Simulation summary

rhombohedral LuOBr (No. 166), nanosheet, 2 monolayers
functional: optB88-vdW
cleaving energy: 0.31 J/m²

monoclinic VMoWSe$_{6}$ (No. 8), nanosheet, 2 monolayers
functional: r²SCAN+D3(BJ)
cleaving energy: 0.48 J/m²

rhombohedral Zr$_{3}$HfS$_{8}$ (No. 166), nanosheet, 1-layer slab
functional: rev-vdW-DF2
cleaving energy: 0.29 J/m²

monoclinic W$_{2}$SeTe$_{3}$ (No. 8), nanosheet, 4 monolayers
functional: rVV10
cleaving energy: 0.49 J/m²